{"formula": "Hf3S4Se2", "sg": "C2/m", "case": "two-dimensional structure, 2 ML", "xc": "PBE+D3(BJ)", "harmonic mean of the directional hole effective masses [mₑ]": 0.218}